First-principles data

When the reaction CH3CNCH3* → CH3CNCH2* + H* on Co/Si-terminated CoSi2(110) is calculated with rev-vdW-DF2 (remark: this method missed its lab check), the Ea from the adsorbed reactant is 1.13 eV. When the band of the rock of CH2 bonded to C and Si (mixed with the rock of CH3 bonded to C; rock of CH2 bonded to two C; the higher in wavenumber of 2 such; one mode per cell) at the reacting site after the step O-H* + Si(nPr)Cl3 → O-Si(nPr)Cl2* + HCl on hydroxylated m-HfO₂(1̄11) surface (OH coverage: 2.3 nm⁻² terminal, 2.3 nm⁻² bridging) (1.3 nm² cell) is calculated with DFT-PBEsol (remark: not checked against measurements; the product may have lower forms), the IR intensity per cell from the dynamic dipole normal to the surface is 2.5 km/mol. We ran B3LYP-D4/C-PCM on the third transition state in the aqueous cleavage of the Si-N bond of SiF3-NHBH2 (a cluster model of SiBN) by HF (3 further explicit waters, etchant at 1 mol/L, associative path; at this point: Si-N breaks) and found that its Si–N_LG distance (LG: leaving group) is 2.442 Å and its absolute value of the imaginary frequency is 122 1/cm. We ran ωB97X-D3(BJ) on the gas-phase protolysis Ti(N(CH3)2)3Cp + CH3OH → Ti(N(CH3)2)3(CH3O) + CpH and found that its r(Ti–O) for the bond formed in the first product is 1.82 Å, its Ti-O Mayer BO (bond formed, product 1) is 0.89, its Hirshfeld charge q(Ti) in the first product is 0.53 e, its H-C distance (new bond, second product) is 1.11 Å and its Mayer's bond order for the new hydrogen-carbon bond in the second-listed product is 0.92. When the Mo(110)/wz-Al₀.₆₇Sc₀.₃₃N(0001)/Mo(110) heterostructure under short-circuit conditions (8 cation planes thick, ordered alloy with zigzag chains of the rarer cation, bcc Mo strained to fit the film, single domain, with Si in place of all the outermost cations at its top interface, polarized away from the top interface, at the interface that the polarization points away from) is calculated with r2SCAN+rVV10 (remark: not checked against measurements; an interface reacted; the film reconstructed here), the areal number density of film N to electrode Mo contacts is 12.1 per nm², the closest N(film)···Mo(electrode) contact is 2.15 Å, the ⟨d⟩ of N(film)–Mo(electrode) contacts is 2.33 Å, the areal number density of film Si to electrode Mo contacts is 15.7 per nm², the closest Si(film)···Mo(electrode) contact is 2.37 Å and the ⟨d⟩ of Si(film)–Mo(electrode) contacts is 2.74 Å. When the reaction Rh(C2H4)(acac)* → Rh(acac)* + C2H4* on Rh(100) (acac: acetylacetonate) is calculated with r2SCAN+rVV10//rev-vdW-DF2 (remark: this method puts whole depositions too far uphill), the reaction energy relative to isolated adsorbed species, without coadsorbate interactions is 0.15 eV. When an O atom (bonded to 2 In and 2 Zn at 1.97 to 2.15 Å) in non-crystalline In–Ga–Zn oxide with [In]:[Ga]:[Zn] = 1:1:2 (defect-free, quenched sample 8) is calculated with LAK on r2SCAN geometries (remark: such values missed their lab check; a learned potential made the glass), the nuclear quadrupole coupling constant C_Q of ¹⁷O is -2.06 MHz. We ran LAK on r2SCAN geometries on Si-substituted cubic BN (F-43m) ([Si] = 5.3×10²¹ cm⁻³, 6.25% of B sites) (periodic array of neutral dopants, at the undoped r2SCAN lattice, no spin-orbit coupling) (remark: not checked against measurements; the Fermi level is uncertain) and found that its Fermi level position with respect to the conduction band edge (EF − Ec) is 1.163 eV. We ran optB88-vdW//rev-vdW-DF2 on the reaction SiBrI₃* → SiI₃* + Br* on Si-terminated ZrSi₂(021) (axes c < a < b) (remark: not checked against measurements; an adsorbed state has a lower form, perhaps behind a barrier) and found that its reaction energy relative to isolated adsorbed species, without coadsorbate interactions is -1.62 eV. We ran DD-r2SCAN on S on C's site next to a vacancy of Si in 4H-SiC in P63mc (in its lowest form at each charge) (remark: the spin is unsure; not checked against measurements) and found that its lowest principal value of the force dipole tensor at defect charge q = +1, Fermi level at the top of the valence band (positive when it dilates the crystal) is 8.3 eV, its P2 (principal elastic dipole components ordered P1 ≤ P2 ≤ P3, positive = expansive), q = +1, EF = E_VBM is 13.4 eV and its highest elastic dipole principal value for the defect with charge +1, Fermi level at the top of the valence band (expansion positive) is 14.9 eV. We ran HSE06 on r2SCAN geometries on an In atom (bonded to 5 O; 3.15 Å from the defect) at an O vacancy holding two H (charge +2; as one H on metal and a hydroxyl; the missing O was bonded to 4 Zn; nearest metals Zn at 1.9 Å, Zn at 1.9 Å, Zn at 2.1 Å, Zn at 3.2 Å and Zn at 3.4 Å) in amorphous In-Zn-O with In:Zn = 1:3 (remark: such values missed their lab check, which had only other elements; a learned potential made the glass) and found that its quadrupole coupling constant C_Q of ¹¹⁵In is -242 MHz. We ran HISS on Pd on Zr's site in monoclinic ZrO2 in P21/c (net spin 0 μB at charge -2 and 1 μB at charge -3) (remark: the host also self-traps holes; such values missed their lab check) and found that its photon energy of vertical emission on hole capture at charge -3, if radiative is 3.28 eV. When an N-vacancy–F complex near the interface of h-BN on a single MoS₂ layer (1.8 Å into the h-BN from interface 1) is calculated with TASK (remark: one site in one model; one charge is only metastable; includes a wider rearrangement of the stack; the same calculation in HSE06 missed its lab check), the trap level Et(+2/+1) measured from EV of the MoS₂ monolayer is 1.77 eV. When a loss peak (mostly the Ge-H stretch of GeH bonded to three Si) in the infrared difference spectrum (after less before, reacting groups only, field normal to the surface, 20 cm-1 line width) of the step Cl* + H* → HCl(g) (at two neighbouring top atoms (Ge-Cl and Ge-H)) on otherwise hydrogen-terminated Si(111) surface (1.2 nm² cell) is calculated with r2SCAN+rVV10 (remark: the product may have lower forms), the harmonic wavenumber is 2078 1/cm. We ran DFT-r2SCAN on vacancy-mediated Si self-diffusion in RuSi (ruthenium monosilicide) in #221 (self-diffusion, rich limits set by the pure elements or spontaneous vacancies, ignoring other compounds) (remark: this method missed its lab check; diffusion in real samples may be far faster) and found that its diffusion activation energy at the equilibrium vacancy concentration under Ru-rich conditions is 1.91 eV and its diffusion activation energy at the equilibrium vacancy concentration under Si-rich conditions is 2.18 eV. We ran r2SCAN with a full core hole on an O atom (neighbours Ga at 1.84 Å (which has 4 O), In at 2.16 Å (4 O), In at 2.19 Å (6 O), In at 2.44 Å (6 O); 2.66 Å from the defect) at an O vacancy (charge +2; the missing O was bonded to 2 In, 1 Ga and 1 Zn; nearest metals Zn at 2.3 Å, Ga at 2.3 Å, In at 2.4 Å, In at 2.4 Å and Zn at 3.7 Å) in a-InGaZnO₄ model prepared by cooling at 3 K/ps (remark: such values missed their lab check; a learned potential made the glass) and found that its shift in the O K-edge absorption threshold with respect to the same atom without the defect is -0.02 eV and its O K-edge XAS centroid shift vs. the same atom in the defect-free structure is 0.18 eV. When Cu2Al3 in P-3m1 is calculated with RPBE on rescaled r2SCAN geometries, the bulk electronic density of states at EF is 0.274 states/(eV atom). We ran transition-state theory with Eckart tunneling on PW6B95-D3(BJ)//ωB97X-D3(BJ) on the homogeneous gas reaction Sn(CH₃)₄ + SiF₂ → Sn(SiF₂CH₃)(CH₃)₃ (bond insertion) (remark: the same calculation in ωB97M-V missed its lab check on rates; may be far slower at low pressure) and found that its log10 of the high-pressure-limit rate constant (cm³ molecule⁻¹ s⁻¹) at 100 °C is -24.3, its log10 of the high-pressure-limit rate constant (cm³ molecule⁻¹ s⁻¹) at 200 °C is -22.2, its log10 of the high-pressure-limit rate constant (cm³ molecule⁻¹ s⁻¹) at 300 °C is -20.7 and its log10 of the high-pressure-limit rate constant (cm³ molecule⁻¹ s⁻¹) at 400 °C is -19.7. We ran r2SCAN+rVV10 on rev-vdW-DF2 geometries on an ordered monolayer of the phosphonic acid C8H19O3P (R-PO(OH)2 → RPO3* + H2, R = octyl) on bare NiAl(110) surface (3.46 molecules per nm², 2 per cell) (remark: not checked against measurements; the molecules pull a cation off the surface, and may etch it) and found that its energy change per molecule on reaction of the gas with the uncoated surface (negative if energy is released) is -3.46 eV. When Sn at the coincidence interface of Ir(111) with β-Si3N4(0001) (one solute atom per 1.60 nm², matched at 25:3 surface cells, rotated by 30°, Si3N4 strained by 3.2% and 3.2%) is calculated with DFT-PBEsol (remark: the same calculation in r2SCAN missed its lab check; an idealized interface, with no sites tried inside the Si3N4; the fracture surfaces are metastable; includes a transfer of charge that parted faces wouldn't have), the Rice-Wang strengthening energy per solute atom (positive = strengthening, negative = embrittling), solute remaining on the Si₃N₄ surface is 0.63 eV. We ran r2SCAN+rVV10 with HSE06 band edges on the P(Ge) defect in ordered GeSe₀.₂₅S₀.₇₅ in #2 (an ordered alloy, on the 2i site with 2 S + 1 Se neighbours at a mean 2.47 Å) (remark: this method missed its lab check) and found that its highest stable charge state is 1 e and its q_min (lowest stable charge state) is -1 e. We ran transition-state theory on rev-vdW-DF2//r2SCAN+rVV10 on the reaction In (second layer) + Si (top layer) → In (top layer) + Si (second layer) (direct exchange between the top two layers; the two bonded atoms swap places directly, with no adatom or vacancy to help) on clean Si(001)-2×1, strained by +3.0% in its plane (2.51 nm² cell) (remark: not checked against measurements; a bare dimer is flat rather than buckled in some state; its electronic state is in doubt; on this stretched face a flat dimer may be lower) and found that its log10(k/s⁻¹) at 400 °C is 7.0, its log10(k/s⁻¹) at 600 °C is 8.5, its log10(k/s⁻¹) at 800 °C is 9.4 and its log10(k/s⁻¹) at 1000 °C is 10.1. When the Mg(Ga) defect in GaN (gallium nitride) (charge -1, C3v symmetry, local vibrational mode: the 2nd highest of 2, in a phonon gap) is calculated with DFT-r2SCAN, the proportion of the vibrational mode's kinetic energy localised on the magnesium of the defect is 0.37, the largest single-atom fractional contribution to the kinetic energy of the mode among 4 nearby gallium atoms is 0.10, the normalized kinetic energy distribution (KED) weight of the Ga atom contributing 2nd most to the mode out of 4 nearby is 0.10, the fraction of the mode's kinetic energy on a nearby Ga atom (3rd largest contribution among 4 such atoms) is 0.09, the fraction of the mode's kinetic energy on a nearby Ga atom (4th largest contribution among 4 such atoms) is 0.04 and the squared amplitude of the normalised mass-weighted eigenvector on one N atom at a distance of 2.04 Å from the defect Mg is 0.03. We ran RPBE on interstitial I in Ni in Fm-3m (ferromagnetic, another low site, I takes a site of Ni and pushes that atom out, I next to 12 Ni, host Ni displaced off the lattice sites, 0.36 Å from the nearest ideal Ni site) and found that its I Bader charge is 0.02 e, its QTAIM atomic basin volume of I is 17.5 Å^3, its magnetic moment on the I atom is 0.02 Bohr magnetons and its net magnetic moment change vs. the perfect lattice is -3.5 Bohr magnetons. When one fluorine atom on free-standing monolayer hexagonal BN with a 21.8° tilt boundary made of pentagons and heptagons, with N–N bonds (the relaxed defect's two sides differ, and one is called the upper, where it lands from above) is calculated with r2SCAN+rVV10, the height above the mid-plane of the sheet is 1.82 Å, the q_Bader(F) is -0.85 e, the magnetic moment in the PAW sphere of F is 0.03 Bohr magnetons, the minimum F(guest)–B(sheet) distance is 1.43 Å, the largest shift in position of a sheet atom is 0.62 Å and the total spin magnetic moment is 1 Bohr magnetons. When the band of the bend of OH bonded to Si (mixed with the motion of the slab's own bonds; the lower in wavenumber of 2 such; one mode per cell) at the reacting site after the step O-HfCl3* + MeNH2 → O-HfCl2(NHMe)* + HCl (earlier: HfCl4 binds at O-H and loses Cl as HCl) on low-cristobalite SiO₂(101) (single-silanol coverage: 4.9 nm⁻²) (1.6 nm² cell) is calculated with r2SCAN+rVV10 (remark: not checked against measurements; the product may have lower forms; less sure, as it couples to atoms that were held), the IR intensity per cell from the dynamic dipole normal to the surface is 110 km/mol. We ran r2SCAN-D4/SMD//B3LYP-D4 on OH⁻-induced splitting of Zr(OH)₂F-OZr(OH)₃ (ZrO₂ model cluster) at its Zr–O bond under aqueous conditions (3 further explicit waters, etchant at 1 mol/L, hydrolysis) (remark: this method missed its lab check; includes the metal's uptake of water; the metal may hold too few waters; forms with a further bridge, which can be much lower, were left out) and found that its ΔGRC relative to isolated reactants (T = 25 °C) is -120.3 kJ mol⁻¹ and its G(TS) − ΣG(isolated reactants) for Zr–O bond cleavage at 25 °C is -74.0 kJ mol⁻¹. When the reaction Al(N(CH3)2)Cl* → AlCl* + N(CH3)2* on Al/Cu-terminated θ-CuAl2(101) is calculated with optB88-vdW//rev-vdW-DF2 (remark: this method puts whole depositions too far uphill), the reaction energy relative to isolated adsorbed species, without coadsorbate interactions is 0.29 eV. We ran r2SCAN-D4//ωB97X-D3(BJ) on the gas-phase reaction Pt(CH₃)₂(cod) + BCl₃ → Pt(CH₃)Cl(cod) + BCl₂CH₃ (cod: 1,5-cyclooctadiene) (remark: not checked against measurements) and found that its reaction enthalpy ΔHr (298 K) is -62.1 kJ mol⁻¹. We ran RPBE on r2SCAN geometries on the Ir(Al) defect in AlOs in #221 (rich limits set by the pure elements or spontaneous vacancies, ignoring other compounds) (remark: not checked against measurements) and found that its Ir impurity formation energy in the Os-rich limit, referenced to bulk Ir is 1.24 eV and its Ir impurity formation energy in the Al-rich limit, referenced to bulk Ir is 1.97 eV. When an intermediate of the gas-phase protolysis SiH(N(CH3)2)3 + HBr → SiHBr(N(CH3)2)2 + HN(CH3)2 (singlet, whose only reacting bonds are the old Si-N and the new H-N) is calculated with ωB97X-D3(BJ), the length of the Si–N bond that is cleaved in the reaction is 1.84 Å, the Mayer bond order (MBO) of the Si–N bond cleaved during the reaction is 0.82, the length of the H–Br bond that is cleaved in the reaction is 1.95 Å, the Mayer bond order (MBO) of the H–Br bond cleaved during the reaction is 0.49, the r(Si–Br) for the bond made in the reaction is 4.08 Å and the MBO(Si–Br) for the bond formed during the reaction is 0.04. When Pb_i in amorphous Si₃N₄ (charge 0, mean over cells' lowest sites) is calculated with PBEsol on r2SCAN geometries (remark: not checked against measurements; a learned potential made the glass; the guest binds to a flaw of the glass in some cells), the solution energy referenced to bulk Pb is 1.27 eV.